| Formula | Symmetry | Case | Theory | Remark | Result |
|---|---|---|---|---|---|
| wurtzite AlN | P63mc | Mg on Al's site next to a vacancy of Al, in its lowest form at each charge | DD-r²SCAN | the pair may not be bound; not checked against measurements | V_rel (q = -2, E_F = VBM) 9.6 Å3; V_rel (q = -2, E_F = CBM) -4.4 Å3; ∂E^f/∂ε_biax, (001) plane, tensile ε > 0, q = -2, E_F = VBM -477 meV/%; strain derivative of the defect formation energy for uniaxial stress along [100] (tensile strain positive), charge state -2, E_F at the VBM, minimum over defect orientations -193 meV/%; max. dE_f/dε over orientations (uniaxial stress ∥ [100], tensile ε > 0, q = -2, E_F = E_VBM) -158 meV/% |
| clean NiSi(010) surface (indexed in Pnma with b as the shortest axis) | - | surface Ni atom (bonded to 4 Si, and to Cl of the adsorbate; 0.1 Å above the adsorbate-free surface's top heavy atom; one of 2 alike) beside intact adsorbed SiHCl3, coverage 0.89 per nm² | r²SCAN ΔSCF on r²SCAN+rVV10 geometries | its lab check passed, but had no case like this; the thin slab distorts; the surface is metastable, as it has a lower form; at best metastable, as a reacted form is lower | nickel 2p3/2 core-electron binding energy shift (ΔCEBE) from the same level in the substrate -0.86 eV; initial-state contribution to the Ni 2p3/2 core-level shift relative to the substrate peak -0.81 eV; final-state component of the Ni 2p3/2 CLS (referenced to the substrate line) -0.05 eV |
| dissociative electron attachment to gas-phase WOCl2 yielding WOCl⁻ + Cl | - | - | r²SCAN-D4//ωB97X-D3(BJ) | not checked against measurements; a ground state's spin is unsure | reaction threshold energy from thermochemistry at 0 K 3.23 eV |
| diamond cubic Si | Fd-3m, #227 | nearest-neighbor H_i–H_i pair, in its lowest form at each charge | DD-r²SCAN | - | lowest principal elastic dipole moment at charge 0 (positive sign: defect expands the lattice) 2.8 eV; median of the three elastic dipole tensor eigenvalues for the defect with charge 0 (positive when the crystal tends to expand) 3.3 eV; elastic dipole tensor, max. principal value (q = 0, > 0 for expansion) 3.3 eV |
| F-atom loss on electron ionization of gaseous IrF3Cl (products: IrF2Cl⁺ + F + 2 e⁻) | - | - | r²SCAN-D4//ωB97X-D3(BJ) | not checked against measurements; a ground state's spin is unsure | reaction threshold energy from thermochemistry at 0 K 14.01 eV |
| the gas-phase dissociative ionization e⁻ + Ru(CO)3(NMe3) → Ru(CO)2(NMe3) + CO⁺ + 2 e⁻ | - | - | r²SCAN-D4//ωB97X-D3(BJ) | not checked against measurements | reaction threshold energy from thermochemistry at 0 K 15.76 eV |
| hydroxylated monoclinic ZrO2(-111) with 4.5 bridging OH nm⁻² | - | reaction O-H* + Hf(NMe2)4 → O-Hf(NMe2)3* + HNMe2 (Hf(NMe2)4 = tetrakis(dimethylamido)hafnium) at a full inhibitor layer of butanethiol (bound by BuSH + OH* → C4H9S* + H2O; 3.0 per nm²), less one molecule per cell,, 1.33 nm² cell, gas at 10 Pa | transition-state theory on r²SCAN+rVV10 | not checked against measurements; an unconfirmed saddle; the separated products may be too high; with estimated vibrations | log₁₀ of the net reaction rate per surface site (s⁻¹) at 150 °C, side reactions ignored 1.0; log₁₀ of the net reaction rate per surface site (s⁻¹) at 250 °C, side reactions ignored -0.7; log₁₀ of the net reaction rate per surface site (s⁻¹) at 350 °C, side reactions ignored -1.9 |
| amorphous 1:3:2 indium-gallium-zinc oxide | - | Ga atom (bonded to 4 O; 3.47 Å from the defect) at interstitial H (charge -1; as a hydroxyl; nearest metals Zn at 2.4 Å, Zn at 2.5 Å, Zn at 2.8 Å, In at 2.9 Å and Ga at 2.9 Å) | DFT-r2SCAN | such values missed their lab check; a learned potential made the glass; metals trap two of the electrons, and in HSE06 such forms are almost never as stable as charge +1 | ⁷¹Ga quadrupolar coupling constant C_Q -20.1 MHz; asymmetry parameter of the nuclear quadrupole interaction 0.61 |
| Pca2₁ Hf0.5Zr0.5O2 | - | clamped to the polar phase's (001) plane at +2% biaxial strain, in its own lowest orientation, one quasi-random Hf16Zr16O64 cell | r²SCAN+rVV10 | - | unit-cell volume per cation site 34.28 Å3; (σ_xx + σ_yy)/2 with z along the plane normal, tensile positive 6.5 GPa |
| gaseous Ru(dmbd)(CO)2 | - | name: dicarbonyl(2,3-dimethylbutadiene)ruthenium | binary-encounter-Bethe (BEB) theory on Hartree-Fock orbitals with an ωB97M-V threshold | not checked against measurements; Hartree-Fock's electronic state may differ from DFT's | Maxwellian-averaged ionization rate coefficient at an electron temperature of 2 eV 8e-16 m³/s; Maxwellian-averaged ionization rate coefficient at an electron temperature of 3 eV 5.3e-15 m³/s; Maxwellian-averaged ionization rate coefficient at an electron temperature of 5 eV 3.1e-14 m³/s; Maxwellian-averaged ionization rate coefficient at an electron temperature of 10 eV 1.6e-13 m³/s |
| the reaction AlHCl* → AlH* + Cl* on Al-terminated θ-CuAl2(001) | - | - | optB88-vdW//rev-vdW-DF2 | this method puts whole depositions too far uphill | energy of reaction with all species adsorbed separately 0.09 eV |
| gas-phase reaction B(OH) → B + OH | - | - | ωB97M(2)//PBE0-D3(BJ) | not checked against measurements | BDE_298 661.5 kJ mol⁻¹ |
| gas-phase reaction Al(NMe2)3 + H2O → Al(NMe2)2(OH) + HNMe2 | - | - | transition-state theory on PBE0-D3(BJ) | not checked against measurements; the saddle lies below the separated products; the reactants first form a complex; the barrier from the reactants' complex may be much higher; at the collision or kT/h limit | log10 of the pseudo-first-order rate constant in s⁻¹ at 100 Pa of co-reactant and 300 °C 6.9 |
| rutile SnO2 | - | Cu_Sn defect, in its lowest form at each charge | DFT-HSE06 | the spin is unsure; not checked against measurements | relaxation volume of the defect with charge 0 -4.0 Å3 |
| non-crystalline Al2O3 with 7.2 surface OH groups per square nanometer | - | reaction OH* + PhPO3H2 → C6H6O3P* + H2O (PhPO3H2 = phenylphosphonic acid), 1.11 nm² cell | r²SCAN+rVV10 | one patch of a glass that a learned potential made; the slab has a lower form | H–O separation at the saddle point for the bond that forms 0.99 Å; Al–O separation at the saddle point for the bond that forms 2.43 Å; O–H separation at the saddle point for the bond that breaks 1.74 Å; lower bound on the magnitude of the imaginary vibrational frequency at the transition state 156 1/cm |
| neutral C atom interacting with a neutral Fe atom in vacuum | - | lowest electronic state found, spin-unrestricted | scalar-relativistic ωB97M-V | unlike r2SCAN's | net unpaired electron count at an internuclear distance of 0.1 Å 0.00; net unpaired electron count at an internuclear distance of 0.2 Å 0.00; net unpaired electron count at an internuclear distance of 0.45 Å 0.00; net unpaired electron count at an internuclear distance of 0.5 Å 0.00; net unpaired electron count at an internuclear distance of 0.9 Å 0.00 |
| dissociative electron attachment to gas-phase RhI2 yielding RhI⁻ + I | - | - | CCSD(T)//ωB97X-D3(BJ) | not checked against measurements; a ground state's spin is unsure; spin-contaminated | reaction threshold energy from thermochemistry at 0 K 0.31 eV |
| CHCHC(a) → CCHC(a) + H(a) on the Rh(211) facet | - | - | rev-vdW-DF2 | not checked against measurements | energy of reaction with all species adsorbed separately 0.36 eV |
| gaseous Zn(iPr-amd) | - | name: (N,N'-diisopropylacetamidinato)zinc | ωB97M-V//ωB97X-D3(BJ) | not checked against measurements | EA_ad 1.00 eV |
| amorphous In-Ga-Zn oxide (In:Ga:Zn = 4:1:1) | - | O atom (bonded to 1 In, 1 Ga and 1 Zn; to 2 In and 1 Ga without the defect; 4.00 Å from the defect) at an O vacancy holding one H (charge -1; as H on metal; the missing O was bonded to 2 In, 1 Ga and 1 Zn; nearest metals Zn at 1.8 Å, In at 1.8 Å, Zn at 2.5 Å, In at 2.7 Å and In at 3.5 Å) | HSE06 on r²SCAN geometries | such values missed their lab check; a learned potential made the glass; it may ionize in a larger cell; metals trap two of the electrons, and in HSE06 such forms are almost never as stable as charge +1 | ¹⁷O QCC (C_Q) 5.12 MHz |
| CO⁺ + Ru(CO)3(NH3) + 2e⁻ fragmentation channel of gas-phase Ru(CO)4(NH3) under electron impact | - | - | ωB97M-V//ωB97X-D3(BJ) | not checked against measurements | reaction threshold energy from thermochemistry at 0 K 15.33 eV |
| Al-terminated θ-CuAl2(110) / 4 atomic planes of hcp Ru(0001) / Al-terminated θ-CuAl2(110) junction | - | listed from the bottom up, matched at 1:3:1 surface cells, strained by up to 3.1%, close-packed rows parallel | DFT-r2SCAN | an idealized interface | interlayer spacing (between the lower CuAl2 and the Ru) 1.77 Å; minimum Al-Ru distance between the bottom CuAl2 layer and the Ru layer 2.45 Å; minimum Cu-Ru distance between the bottom CuAl2 layer and the Ru layer 2.65 Å |
| formation of Ta(HBr)NBr* from Ta(NH)Br2* on the N-terminated (10-11) facet of ε-phase TaN | - | - | optB88-vdW//rev-vdW-DF2 | the same calculation in rev-vdW-DF2 missed its lab check; only an estimate, as no saddle converged | transition-state energy relative to the adsorbed reactant 2.55 eV |
| gaseous CuH(dmap) | - | name: (1-dimethylamino-2-propoxo)hydridocopper | PBE0-D3(BJ)//ωB97X-D3(BJ) | not checked against measurements | vertical ionization energy 8.21 eV; adiabatic ionization potential with rearrangement of the cation 5.31 eV; EA_ad 1.60 eV |
| bare Mo(110) surface | - | surface Mo atom (bonded to 10 Mo, and to 3 C of the adsorbate; level with the adsorbate-free surface's top heavy atom) beside intact adsorbed PhSH, coverage 0.89 per nm² | r²SCAN+rVV10 | at best metastable, as a reacted form is lower | smallest bonded Mo–Mo distance 2.66 Å; maximum Mo–Mo bond length 3.12 Å; minimum Mo–C bond distance to the adsorbed species 2.19 Å; d_max(Mo–C_ads) 2.46 Å |
| Σ57 (445)[1-10] symmetric tilt grain boundary in CsCl-type IrAl | - | - | DFT-r2SCAN | not checked against measurements | γ_GB 1.677 J/m^2; excess volume per unit area 0.50 Å |
| amorphous InGaZnO4 generated with a cooling rate of 3 K/ps | - | O atom (neighbours Ga at 1.82 Å (which has 4 O), Ga at 1.85 Å (3 O), Zn at 2.03 Å (5 O); 3.08 Å from the defect) at an O vacancy (charge +1; the missing O was bonded to 1 In, 1 Ga and 1 Zn; nearest metals Ga at 1.9 Å, In at 2.1 Å, Zn at 2.2 Å, Ga at 3.6 Å and Ga at 3.7 Å) | DFT-r2SCAN | not checked against measurements; a learned potential made the glass; this form is never the stable one in HSE06 | oxygen-17 isotropic hyperfine coupling (HFC) -47.7 MHz; smallest-magnitude principal value of the ¹⁷O hyperfine tensor -37.7 MHz; oxygen-17 principal hyperfine parameter A of intermediate magnitude -38.1 MHz; principal ¹⁷O hyperfine coupling constant of largest magnitude -67.1 MHz |
| Al vacancy on the Al/Sc-terminated (100) surface of L1_2 Al3Sc | - | ideal cut, lowest-energy termination | DFT-PBEsol | the same calculation in r2SCAN missed its lab check on pure metals' adatoms; uses lower magnetic states in which it wasn't relaxed | E_m 2.59 eV; activation energy for diffusion (formation + migration), stoichiometric crystal at 300 °C 3.68 eV |
| Si2ON2 | Cmc2_1, #36 | B_i defect | r²SCAN with HSE06 band edges | a lower state may be missing | most positive stable charge 3 e |
| Y-doped, O-deficient tetragonal Hf0.5Zr0.5O2 (P42/nmc) with Y on 12.5% of cation sites and compensating vacancies on 3.12% of O sites | - | clamped to the polar phase's (111) plane at -2% biaxial strain, in its own lowest orientation, one quasi-random Hf14Zr14Y4O62 cell | r²SCAN+rVV10 | not checked against measurements | ⟨ε_∞⟩ 4.79 |
| a-InZnO (In:Zn = 1:5) | - | O atom (bonded to 1 In and 3 Zn; 2.39 Å from the defect) at an O vacancy (charge +2; the missing O was bonded to 4 Zn; nearest metals Zn at 1.9 Å, Zn at 2.3 Å, Zn at 2.3 Å, Zn at 2.6 Å and Zn at 3.1 Å) | LAK on r²SCAN geometries | such values missed their lab check; a learned potential made the glass | ¹⁷O QCC (C_Q) 1.38 MHz |
| gas-phase dissociative electron attachment e⁻ + SiH3Et → SiH2Et + H⁻ | - | - | B2GP-PLYP-D3(BJ)//ωB97X-D3(BJ) | not checked against measurements | reaction threshold energy from thermochemistry at 0 K 3.34 eV |